Computed values

PBEsol predicts that MgLa2CrO6 (R-3) (-0.8% biaxial strain in the (0001) plane) has an electronic density of states near the Fermi level (within about 0.2 eV) of 0.517 states/eV per atom, a spin polarisation near the Fermi level of 100 %, a highest spin magnetic moment among all atomic sites of 1.853 μ_B, a total energy per atom referenced to zero strain of 1.672 meV atom⁻¹ and a half-trace of the in-plane stress tensor (compression negative) of -2.692 GPa. HSE06 gives YPtAu4 (F-43m) an electronic density of states near the Fermi level (within about 0.2 eV) of 0.492 states/eV per atom. r2SCAN gives HfPo (P63/mmc) (remark: doubtful: the average over energy may be far from the value at the Fermi level itself, and can even change the other way) an electronic density of states near the Fermi level (within about 0.2 eV) of 0.293 states/eV per atom. LDA predicts that Co3Pt2PdNi2 (Pmmm) (+1.2% uniaxial deformation along [001]) has an electronic density of states near the Fermi level (within about 0.2 eV) of 1.258 states/eV per atom, a spin polarisation near the Fermi level of -68.57 % and a highest spin magnetic moment among all atomic sites of 1.902 μ_B. r2SCAN predicts that Ag2CuGa2 (I4mm) has an electronic density of states near the Fermi level (within about 0.2 eV) of 0.291 states/eV per atom. r2SCAN predicts that V4AlGa (Cmmm) has an electronic density of states near the Fermi level (within about 0.2 eV) of 0.842 states/eV per atom. HSE06 gives La6Al2O (Fm-3m) an electronic density of states near the Fermi level (within about 0.2 eV) of 0.625 states/eV per atom. HSE06 predicts that TaFe2P2 (P-3m1) has an electronic density of states near the Fermi level (within about 0.2 eV) of 0.511 states/eV per atom. PBEsol gives In5NAs4 (I4/mmm) an electronic density of states near the Fermi level (within about 0.2 eV) of 0.460 states/eV per atom. GW (G₀W₀@PBEsol) predicts that Be2Hf (P6/mmm) (+0.75% uniaxial strain along [11-20]) has an electronic density of states near the Fermi level (within about 0.2 eV) of 0.514 states/eV per atom and an average Fermi velocity of 5.328 10⁵ m/s. WC predicts that CdSiSe (P3m1) (at 1 GPa) has an electronic density of states near the Fermi level (within about 0.2 eV) of 0.341 states/eV per atom and an average Fermi velocity of 7.973 10⁵ m/s. WC predicts that Ca3Cd2AsP3 (Cm) has an electronic density of states near the Fermi level (within about 0.2 eV) of 0.102 states/eV per atom. vdW-DF3-opt2 predicts that TiS (P-6m2) (at p = 8 GPa) has an electronic density of states near the Fermi level (within about 0.2 eV) of 0.172 states/eV per atom and an average Fermi velocity of 2.267 10⁵ m/s. LDA gives Rb3K2HgSb2 (R-3m) an electronic density of states near the Fermi level (within about 0.2 eV) of 0.490 states/eV per atom. AM05+SOC predicts that Hf2VS6 (R-3) (remark: doubtful) has an electronic density of states near the Fermi level (within about 0.2 eV) of 0.508 states/eV per atom. r2SCAN gives MnGeSe4 (C2/m) (on the lattice of MnGeS4) an electronic density of states near the Fermi level (within about 0.2 eV) of 0.231 states/eV per atom, a spin polarisation near the Fermi level of 14.51 % and a highest spin magnetic moment among all atomic sites of 3.042 μ_B.